Computed values

With DFT-r2SCAN, we obtain for the (0001) surface of KGd(CO3)2 in R-3 (remark: may be polar) a surface energy γ of 0.80 J m-2.

With r²SCAN+rVV10, we obtain for CsBS4 in P4/ncc a cell volume per atom of 24.4 A^3/atom.